Formula & System & Theory & Calculated lowest direct bandgap [eV] \\
\hline
Cs₂Ga₂As₂O & (110)-oriented slab, about 8 Å thick (on the ordered crystal's own axes), with Rb for the outermost Cs & HISS & 2.277 \\